Task: estimate the CCSD(T)//ωB97X-D3(BJ) result for the homogeneous gas reaction in which RuH3Cl and SiH4 swap ligands to yield RuH4 and SiH3Cl (remark: not checked against measurements; a species has a lower, rearranged form; a species is a high-lying singlet, not what would really form).
Answer: reaction enthalpy at 298 K -22.8 kJ/mol

Q: What does PW6B95-D3(BJ)//ωB97X-D3(BJ) give for the gas-phase ligand exchange Mo(CH2CHCH2)4 + AlCl3 → Mo(CH2CHCH2)3Cl + Al(CH2CHCH2)Cl2 (remark: not checked against measurements)?
A: The reaction enthalpy at 298 K is 76.4 kJ/mol.

Task: estimate the CCSD(T)//ωB97X-D3(BJ) result for the abstraction Ti(CH3)Cl3(g) + CH3(g) → Ti(CH2)Cl3(g) + CH4(g) (remark: the same calculation in ωB97M-V missed its lab check on transition metals' reaction enthalpies).
Answer: reaction enthalpy at 298 K -21.1 kJ/mol

Task: estimate the CCSD(T)//ωB97X-D3(BJ) result for the homogeneous gas reaction in which Ti(CH3)3Cl and Al(CH3)3 swap ligands to yield Ti(CH3)4 and Al(CH3)2Cl (remark: not checked against measurements).
Answer: reaction enthalpy at 298 K 33.8 kJ/mol

Task: estimate the r2SCAN-D4//ωB97X-D3(BJ) result for the gas-phase abstraction Ru(Me-amd)2(CO)2 + OH → Ru(CH3NC(CH2)NCH3)(Me-amd)(CO)2 + H2O (Me-amd: N,N'-dimethylacetamidinate) (remark: the same calculation in ωB97M-V missed its lab check on transition metals' reaction enthalpies).
Answer: reaction enthalpy at 298 K -106.6 kJ/mol

Task: estimate the PW6B95-D3(BJ)//ωB97X-D3(BJ) result for the protonolysis reaction SiH2Cl2(g) + PH3(g) → PH2SiH2Cl(g) + HCl(g).
Answer: reaction enthalpy at 298 K 72.5 kJ/mol

Q: What does PBE0-D3(BJ)//ωB97X-D3(BJ) give for the gas-phase ligand exchange Ru(CH3)Cp(CO)2 + AlCl3 → RuCpCl(CO)2 + Al(CH3)Cl2 (remark: not checked against measurements)?
A: The reaction enthalpy at 298 K is 40.1 kJ/mol.

Q: What does PBE0-D3(BJ)//ωB97X-D3(BJ) give for the gas-phase reaction Ir[MeC(NMe)2](CO)2 + CH3 → Ir(CH3NC(CH2)NCH3)(CO)2 + CH4 (Me-amd: N,N'-dimethylacetamidinate) (remark: the same calculation in ωB97M-V missed its lab check on transition metals' reaction enthalpies)?
A: The reaction enthalpy at 298 K is -41.1 kJ/mol.

Q: What does r2SCAN-D4//ωB97X-D3(BJ) give for the gas-phase ligand exchange Ti(CH3)2Cp2 + AlCl3 → Ti(CH3)2CpCl + AlCpCl2 (remark: not checked against measurements)?
A: The reaction enthalpy at 298 K is 19.1 kJ/mol.

Q: What does r2SCAN-D4//ωB97X-D3(BJ) give for Cl + Ta(CH3O)5 → HCl + Ta(CH3O)4(HCHO) (abstraction, gas phase) (remark: the same calculation in ωB97M-V missed its lab check on transition metals' reaction enthalpies)?
A: The reaction enthalpy at 298 K is -58.3 kJ/mol.

Q: What does PBE0-D3(BJ)//ωB97X-D3(BJ) give for the vapor-phase conversion of RuH2(PF3)3 into RuH2(SiH2Cl)Cl(PF3)3 via SiH2Cl2 oxidative addition (remark: the same calculation in ωB97M-V missed its lab check on transition metals' reaction enthalpies; an atom bridges the metal and another atom in the product)?
A: The reaction enthalpy at 298 K is -77.3 kJ/mol.

Task: estimate the PBE0-D3(BJ)//ωB97X-D3(BJ) result for the gas-phase protolysis Rh(CH2CHCHCH2)Cp + PH3 → Rh(CH2CHCHCH2)(PH2) + CpH (remark: the same calculation in ωB97M-V missed its lab check on transition metals' reaction enthalpies).
Answer: reaction enthalpy at 298 K 164.9 kJ/mol

Q: What does ωB97M-V//ωB97X-D3(BJ) give for the gas-phase addition Mo((CH3)3CN)2Cl2 + H2O → Mo((CH3)3CNH)((CH3)3CN)(OH)Cl2 (remark: not checked against measurements)?
A: The reaction enthalpy at 298 K is -44.7 kJ/mol, the Gibbs energy of reaction at 100 °C and 1 bar is 13.0 kJ/mol, the Gibbs energy of reaction at 200 °C and 1 bar is 28.3 kJ/mol, the Gibbs energy of reaction at 300 °C and 1 bar is 43.4 kJ/mol and the Gibbs energy of reaction at 400 °C and 1 bar is 58.2 kJ/mol.

Q: What does ωB97M-V//ωB97X-D3(BJ) give for the gas-phase oxidative addition Cu(hfac) + H2O → CuH(hfac)(OH) (hfac: hexafluoroacetylacetonate) (remark: this method missed its lab check on transition metals' reaction enthalpies; a species has a lower, rearranged form)?
A: The reaction enthalpy at 298 K is 122.9 kJ/mol, the Gibbs energy of reaction at 100 °C and 1 bar is 177.7 kJ/mol, the Gibbs energy of reaction at 200 °C and 1 bar is 192.5 kJ/mol, the Gibbs energy of reaction at 300 °C and 1 bar is 207.0 kJ/mol and the Gibbs energy of reaction at 400 °C and 1 bar is 221.3 kJ/mol.

Q: What does r2SCAN-D4//ωB97X-D3(BJ) give for the protonolysis reaction Sn(CH3)2(OH)2(g) + H2O(g) → Sn(CH3)(OH)3(g) + CH4(g)?
A: The reaction enthalpy at 298 K is -53.4 kJ/mol.

Task: estimate the PBE0-D3(BJ)//ωB97X-D3(BJ) result for the homogeneous gas reaction in which HfCl4 and BBr3 swap ligands to yield HfBrCl3 and BBr2Cl (remark: not checked against measurements).
Answer: reaction enthalpy at 298 K -9.8 kJ/mol